Relaxed structures from a DFT study of Be on Al's site next to Zn on Al's site in AlN (P63mc)

They can include metastable forms, forms that only their symmetry keeps from distorting, and reference structures, such as a clean host or a free molecule. Many lattices were held, and may come from another functional. Learned potentials proposed many of the starting structures, and made any amorphous part.

A supercell with the defect (78 Al, 1 Be, 80 N and 1 Zn atoms, charge -1, net moment 1 μB), relaxed in HSE06:
160
Lattice="-12.4285 0 0 6.2142 -5.3817 9.9579 -1.5536 13.4542 0" pbc="T T T"
Al -12.407 1.796 0.05
Al -9.342 1.795 0.05
Al -6.221 1.794 0.007
Al -3.099 1.795 0.007
Al -10.875 4.48 0.005
Al -7.767 4.484 0.005
Al -4.661 4.482 -0.001
Al -1.552 4.485 0.005
Al -12.429 7.175 0
Al -9.317 7.167 0
Al -10.868 9.863 0.003
Al -1.561 9.862 0.001
Al -9.313 12.559 0.005
Al -6.214 12.562 0.003
Al -3.115 12.559 0.005
N -7.756 -0.895 1.905
N -4.66 -0.894 1.903
N -1.564 -0.895 1.905
N -9.367 1.777 1.934
N -6.222 1.79 1.907
N -3.098 1.791 1.908
N 0.047 1.777 1.935
N -10.875 4.493 1.904
N -7.772 4.481 1.906
N -4.66 4.482 1.902
N -1.548 4.481 1.906
N -9.32 7.176 1.902
N -6.214 7.172 1.899
N -3.106 7.172 1.901
N 0 7.181 1.903
N -10.876 9.876 1.907
N -7.765 9.867 1.9
N -4.66 9.866 1.899
N -1.552 9.875 1.906
N -10.874 -0.799 2.143
Al -7.81 0.904 2.49
Al -4.66 0.9 2.492
Al -1.51 0.904 2.49
Be -10.875 0.969 2.514
Al -9.338 3.559 2.488
Al -6.219 3.584 2.49
Al -3.1 3.584 2.49
Al 0.018 3.559 2.489
Al -10.875 6.277 2.49
Al -7.769 6.273 2.492
Al -4.661 6.276 2.491
Al -1.549 6.274 2.491
Al -9.321 8.972 2.487
Al -6.213 8.967 2.488
Al -3.105 8.97 2.486
Al 0 8.977 2.493
Al -10.848 11.673 2.503
Al -7.763 11.665 2.49
Al -4.663 11.665 2.489
Al -1.58 11.673 2.502
N -9.312 -1.799 4.403
N -6.211 -1.793 4.389
N -3.109 -1.794 4.389
N -0.008 -1.8 4.402
N -7.763 0.895 4.395
N -4.66 0.897 4.395
N -1.557 0.894 4.395
N 1.554 0.892 4.356
N -9.322 3.593 4.393
N -6.213 3.588 4.391
N -3.106 3.589 4.392
N 0.001 3.594 4.396
N -7.766 6.28 4.393
N -4.661 6.279 4.392
N -1.553 6.28 4.392
N 1.554 6.282 4.392
N -9.321 8.969 4.386
N -6.213 8.968 4.388
N -3.106 8.968 4.385
N 0 8.97 4.395
Al -9.338 1.782 4.941
Al 0.017 1.782 4.942
Al -7.762 -0.894 4.984
Al -4.66 -0.898 4.984
Al -1.558 -0.894 4.983
Al 1.554 -0.877 4.95
Al -6.217 1.793 4.978
Al -3.103 1.792 4.978
Al -7.771 4.481 4.977
Al -4.661 4.483 4.98
Al -1.55 4.482 4.979
Al 1.555 4.484 4.978
Al -9.32 7.177 4.98
Al -6.214 7.175 4.99
Al -3.107 7.176 4.98
Al 0.001 7.175 4.981
Al -7.769 9.868 4.976
Al -4.658 9.867 4.976
Al -1.555 9.863 4.985
Al 1.555 9.864 4.985
N -6.22 -3.584 6.865
N -3.1 -3.584 6.865
N -0.001 -3.591 6.885
N 3.109 -3.591 6.885
N -7.765 -0.899 6.883
N -4.66 -0.901 6.885
N -1.555 -0.899 6.883
N 1.554 -0.9 6.869
N -6.213 1.793 6.881
N -3.107 1.792 6.881
N 0.002 1.792 6.866
N 3.106 1.791 6.865
N -7.766 4.48 6.875
N -4.66 4.48 6.876
N -1.555 4.486 6.882
N 1.555 4.487 6.882
N -9.323 7.18 6.877
N -6.213 7.176 6.891
N -3.103 7.18 6.876
N 0.001 7.177 6.881
Al -6.214 -1.799 7.482
Al -3.106 -1.799 7.483
Al 0.003 -1.793 7.466
Al 3.106 -1.792 7.466
Al -7.771 0.898 7.463
Al -4.66 0.895 7.471
Al -1.549 0.897 7.463
Al 1.554 0.895 7.453
Al -6.214 3.589 7.471
Al -3.107 3.586 7.473
Al 0.002 3.584 7.461
Al 3.108 3.582 7.463
Al -7.775 6.275 7.481
Al -4.652 6.276 7.482
Al -1.553 6.281 7.473
Al 1.555 6.282 7.473
Al -6.214 8.988 7.471
Al -3.114 8.972 7.481
Al 0.001 8.97 7.475
Al 3.115 8.973 7.481
N -4.66 -4.362 9.329
N -1.559 -4.479 9.379
N 1.554 -4.479 9.376
N 4.667 -4.478 9.38
N -6.222 -1.783 9.378
N -3.099 -1.783 9.379
N 0.002 -1.794 9.37
N 3.107 -1.792 9.37
N -4.66 0.897 9.371
N -1.548 0.896 9.367
N 1.552 0.892 9.363
N 4.659 0.898 9.368
N -6.214 3.586 9.372
N -3.099 3.573 9.373
N 0.001 3.586 9.366
N 3.1 3.571 9.368
N -7.86 6.227 9.359
N -4.569 6.227 9.36
N -1.539 6.282 9.371
N 1.541 6.282 9.371
Zn -6.215 7.208 9.86
Al 0.002 1.792 9.954
Al 3.103 1.787 9.955
Al -1.552 4.486 9.954
Al 1.555 4.486 9.952
